The band of the Si-H stretch of SiH bonded to three Si (the lower in wavenumber of 2 such; 3 modes per cell) at the reacting site after the step Si-H* + Hf(MeCp)2Me(OMe) → Si-Hf(MeCp)2(OMe)* + CH4 on Si(100)-(2×1), with one H on each dimer atom (1.2 nm² cell) was studied in r²SCAN+rVV10 (remark: the product may have lower forms), where its harmonic wavenumber of the band's lowest mode equals 2134 cm-1 and its harmonic wavenumber of the band's highest mode equals 2143 cm-1. Within r²SCAN+rVV10, the band of the Si-O stretch of OH bonded to Hf and Si (mixed with the torsion of OH bonded to Si; 2 modes per cell) at the reacting site before the step Hf-O-H* + HfCl4 → Hf-O-HfCl3* + HCl (earlier: HfCl4 binds at O-H and loses Cl as HCl, then H2O replaces the grafted group's Cl with OH, releasing HCl (three times)) on α-cristobalite SiO2(101) with 4.9 single silanols per nm² (1.6 nm² cell) (remark: such values missed their lab check in r2SCAN+rVV10) is found to have a harmonic wavenumber of the band's lowest mode of 839 cm-1, a harmonic wavenumber of the band's highest mode of 857 cm-1, a harmonic wavenumber (as seen by a field normal to the surface) of 855 cm-1 and a harmonic wavenumber (as seen by a field parallel to the surface) of 842 cm-1. Within r²SCAN+rVV10, the band of the antisymmetric deformation of CH3 bonded to Si (mixed with the antisymmetric deformation of CH3 bonded to N; umbrella of CH3 bonded to N; 7 modes per cell) at the reacting site after the step SiMe3(NMe2) → SiMe3* + NMe2* on bare Cu(100) surface (cell area 1.0 nm²) (remark: such values missed their lab check in r2SCAN+rVV10; the product may have lower forms) is found to have a harmonic wavenumber of the band's lowest mode of 1408 cm-1 and a harmonic wavenumber of the band's highest mode of 1440 cm-1. The band of the umbrella of CH3 bonded to Si (3 modes per cell) at the reacting site before the step O-SiMe3* + TiCl4 → O-TiCl3* + SiMe3Cl (earlier: SiMe3(NMe2) binds at O-H and loses NMe2 as HNMe2) on hydroxylated α-Al2O3(0001) surface with 15.3 bridging OH groups per nm² (cell area 1.4 nm²) was studied in r²SCAN+rVV10 (remark: such values missed their lab check in r2SCAN+rVV10), where its harmonic wavenumber of the band's lowest mode equals 1237 cm-1, its harmonic wavenumber of the band's highest mode equals 1257 cm-1, its harmonic wavenumber (as seen by a field normal to the surface) equals 1255 cm-1 and its harmonic wavenumber (as seen by a field parallel to the surface) equals 1242 cm-1. Within r²SCAN+rVV10, the band of the rock of CH3 bonded to C (mixed with the rock of CH2 bonded to C and O; the 3rd highest in wavenumber of 3 such; 4 modes per cell) at the reacting site after the step O-H* + Si(OEt)4 → O-Si(OEt)3* + EtOH on amorphous InGaZnO4 with 6.9 OH per nm² (1.2 nm² cell) (remark: such values missed their lab check in r2SCAN+rVV10; one small patch, and a learned potential made the glass; the product may have lower forms) is found to have a harmonic wavenumber of the band's lowest mode of 796 cm-1 and a harmonic wavenumber of the band's highest mode of 827 cm-1.